Simulation summary

At the r²SCAN level, tetragonal Ga2 Sr1 Y2 (P4/mbm, #127) shows a formation enthalpy of -0.44 eV per atom. According to r²SCAN, rhombohedral Ir4 Sc3 Zr1 (R-3m, #166) has a mean atomic volume of 17.0 Å^3/atom. According to r²SCAN, ThCr2Si2-type SrPd2Sb2 has a size of the Pd NMR quadrupolar coupling CQ of 13.4 MHz, a highest-frequency Pd NQR line of 4.03 MHz, a main component Vzz of the EFG tensor at Sb of 19.2 ×10²¹ V/m², a Sb-site field-gradient asymmetry parameter of 0.00, a size of the Sb NMR quadrupolar coupling CQ of 253 MHz and a highest-frequency Sb NQR line of 75.8 MHz. According to r²SCAN, orthorhombic Ag7 Yb2 (Cmcm, #63) (remark: metallic, and in good metals electrons carry most of the heat) has a K/G of 2.60, a longitudinal sound velocity vL of 3.43 km/s, a shear wave velocity of 1.73 km/s, a mean acoustic wave velocity of 1.94 km/s, a θD of 212 K and a minimum lattice thermal conductivity of 0.52 W/mK. At the r²SCAN level, monoclinic Al2 Au1 Pd8 (C2/m, #12) shows a mean imaginary dielectric constant ε₂ due to interband transitions at wavelengths of 800 to 2500 nm of 40. According to r²SCAN, tetragonal Mg1 Sn1 Zr1 (P4/nmm, #129) has an average atomic basin volume of magnesium from Bader analysis of 6.9 Å3, an average atomic basin volume of zirconium from Bader analysis of 19.6 Å3 and an average atomic basin volume of tin from Bader analysis of 40.1 Å3. At the r²SCAN level, orthorhombic La1 Ni4 Si1 (Cmmm, #65) shows a La 5d orbital occupancy per atom of 2.5, an EF-referenced center of mass of the occupied La 5d partial DOS of -3.03 eV, a La 4f orbital occupancy per atom of 0.3, an EF-referenced center of mass of the occupied La 4f partial DOS of -2.03 eV, a Ni 3d orbital occupancy per atom of 8.9 and an EF-referenced center of mass of the occupied Ni 3d partial DOS of -2.01 eV. At the r²SCAN level, orthorhombic Au6 In1 Y1 (Pmm2, #25) shows a L* (CIELAB colour) of 85, a CIELAB a* of 0.00, a colour coordinate b* of 9 and a CIELAB chroma C* of 9.